r²SCAN predicts that YSc2MgZn4 in R-3m has an average atomic basin volume of yttrium from Bader analysis of 16.3 Å^3, an average atomic basin volume of scandium from Bader analysis of 12.9 Å^3, an average atomic basin volume of magnesium from Bader analysis of 6.6 Å^3 and an average atomic basin volume of zinc from Bader analysis of 26.3 Å^3. r²SCAN predicts that H6Na2RbRh in P-3m1, No. 164 has an average atomic basin volume of rubidium from Bader analysis of 29.6 Å^3, an average atomic basin volume of sodium from Bader analysis of 10.0 Å^3, an average atomic basin volume of rhodium from Bader analysis of 18.7 Å^3 and an average atomic basin volume of hydrogen from Bader analysis of 12.0 Å^3. r2SCAN+rVV10 predicts that Sr6RhAu in C2/m has an average atomic basin volume of strontium from Bader analysis of 36.8 Å^3, an average atomic basin volume of rhodium from Bader analysis of 63.0 Å^3 and an average atomic basin volume of gold from Bader analysis of 58.8 Å^3. r²SCAN predicts that Cu2LaSi2Sr in P-3m1, No. 164 has an average atomic basin volume of strontium from Bader analysis of 19.6 Å^3, an average atomic basin volume of lanthanum from Bader analysis of 22.2 Å^3, an average atomic basin volume of copper from Bader analysis of 19.3 Å^3 and an average atomic basin volume of silicon from Bader analysis of 26.2 Å^3. r²SCAN gives AuNb3Ti3 in P-1, No. 2 an average atomic basin volume of titanium from Bader analysis of 12.2 Å^3, an average atomic basin volume of niobium from Bader analysis of 19.5 Å^3 and an average atomic basin volume of gold from Bader analysis of 25.4 Å^3. r²SCAN gives Au2LaMg2Sn2 in R-3m, No. 166 an average atomic basin volume of lanthanum from Bader analysis of 24.9 Å^3, an average atomic basin volume of magnesium from Bader analysis of 6.4 Å^3, an average atomic basin volume of gold from Bader analysis of 30.9 Å^3 and an average atomic basin volume of tin from Bader analysis of 30.2 Å^3. r²SCAN predicts that Ca2Ni3Rh in R-3m, No. 166 has an average atomic basin volume of calcium from Bader analysis of 12.4 Å^3, an average atomic basin volume of nickel from Bader analysis of 16.0 Å^3 and an average atomic basin volume of rhodium from Bader analysis of 20.9 Å^3. r²SCAN predicts that Pd3Pt3Ag2 in C2/m has an average atomic basin volume of palladium from Bader analysis of 14.9 Å^3, an average atomic basin volume of platinum from Bader analysis of 17.0 Å^3 and an average atomic basin volume of silver from Bader analysis of 14.5 Å^3. r²SCAN gives BiNb2O6 in C2/m, No. 12 an average atomic basin volume of bismuth from Bader analysis of 18.5 Å^3, an average atomic basin volume of niobium from Bader analysis of 10.0 Å^3 and an average atomic basin volume of oxygen from Bader analysis of 14.9 Å^3. r²SCAN gives CaNi3As2 in C2/m an average atomic basin volume of calcium from Bader analysis of 13.4 Å^3, an average atomic basin volume of nickel from Bader analysis of 12.5 Å^3 and an average atomic basin volume of arsenic from Bader analysis of 20.7 Å^3. r²SCAN predicts that Mg2O6WZn in R3, No. 146 has an average atomic basin volume of magnesium from Bader analysis of 4.7 Å^3, an average atomic basin volume of zinc from Bader analysis of 9.9 Å^3, an average atomic basin volume of tungsten from Bader analysis of 8.6 Å^3 and an average atomic basin volume of oxygen from Bader analysis of 13.1 Å^3. r²SCAN predicts that quadruple perovskite Cu3O12Sn4Sr has an average atomic basin volume of strontium from Bader analysis of 14.7 Å^3, an average atomic basin volume of copper from Bader analysis of 10.2 Å^3, an average atomic basin volume of tin from Bader analysis of 9.7 Å^3 and an average atomic basin volume of oxygen from Bader analysis of 12.0 Å^3. r²SCAN predicts that Rh2CoGa in Fm-3m has an average atomic basin volume of rhodium from Bader analysis of 15.8 Å^3, an average atomic basin volume of cobalt from Bader analysis of 10.2 Å^3 and an average atomic basin volume of gallium from Bader analysis of 10.7 Å^3. r²SCAN predicts that Li2ZnW2O8 in P-1 has an average atomic basin volume of lithium from Bader analysis of 3.0 Å^3, an average atomic basin volume of zinc from Bader analysis of 8.7 Å^3, an average atomic basin volume of tungsten from Bader analysis of 9.0 Å^3 and an average atomic basin volume of oxygen from Bader analysis of 12.9 Å^3. r²SCAN predicts that Mg4RbTl5 in P4/mmm, No. 123 has an average atomic basin volume of rubidium from Bader analysis of 28.2 Å^3, an average atomic basin volume of magnesium from Bader analysis of 9.2 Å^3 and an average atomic basin volume of thallium from Bader analysis of 40.4 Å^3. r2SCAN+rVV10 predicts that AgAs2PbS5Tl in P-1, No. 2 has an average atomic basin volume of thallium from Bader analysis of 29.8 Å^3, an average atomic basin volume of silver from Bader analysis of 20.5 Å^3, an average atomic basin volume of lead from Bader analysis of 23.3 Å^3, an average atomic basin volume of arsenic from Bader analysis of 19.0 Å^3 and an average atomic basin volume of sulfur from Bader analysis of 25.3 Å^3. r2SCAN+U+rVV10 gives Cl6FeScTl in C2, No. 5 an average atomic basin volume of thallium from Bader analysis of 32.7 Å^3, an average atomic basin volume of iron from Bader analysis of 10.9 Å^3, an average atomic basin volume of scandium from Bader analysis of 9.6 Å^3 and an average atomic basin volume of chlorine from Bader analysis of 31.4 Å^3. r²SCAN predicts that V2Ni9Rh in P4/mmm has an average atomic basin volume of vanadium from Bader analysis of 9.0 Å^3, an average atomic basin volume of nickel from Bader analysis of 11.1 Å^3 and an average atomic basin volume of rhodium from Bader analysis of 14.6 Å^3. r²SCAN gives Sc3PtO in Cmcm an average atomic basin volume of scandium from Bader analysis of 11.7 Å^3, an average atomic basin volume of platinum from Bader analysis of 33.1 Å^3 and an average atomic basin volume of oxygen from Bader analysis of 13.1 Å^3. r2SCAN+U+rVV10 predicts that BrClV in P3m1, No. 156 has an average atomic basin volume of vanadium from Bader analysis of 11.7 Å^3, an average atomic basin volume of bromine from Bader analysis of 31.2 Å^3 and an average atomic basin volume of chlorine from Bader analysis of 27.7 Å^3. r2SCAN+rVV10 predicts that AgBaCuSb2 in P4/nmm, No. 129 has an average atomic basin volume of barium from Bader analysis of 26.3 Å^3, an average atomic basin volume of copper from Bader analysis of 16.5 Å^3, an average atomic basin volume of silver from Bader analysis of 21.8 Å^3 and an average atomic basin volume of antimony from Bader analysis of 29.7 Å^3. r2SCAN+rVV10 gives cesium hexachloroselenate in Fm-3m, No. 225 an average atomic basin volume of cesium from Bader analysis of 35.1 Å^3, an average atomic basin volume of selenium from Bader analysis of 13.4 Å^3 and an average atomic basin volume of chlorine from Bader analysis of 30.2 Å^3. r2SCAN+rVV10 gives AuBr4Sb in C2/c, No. 15 an average atomic basin volume of gold from Bader analysis of 32.6 Å^3, an average atomic basin volume of antimony from Bader analysis of 20.4 Å^3 and an average atomic basin volume of bromine from Bader analysis of 35.8 Å^3. r²SCAN gives Al2Ni in I4/mmm, No. 139 an average atomic basin volume of nickel from Bader analysis of 27.2 Å^3 and an average atomic basin volume of aluminum from Bader analysis of 8.7 Å^3.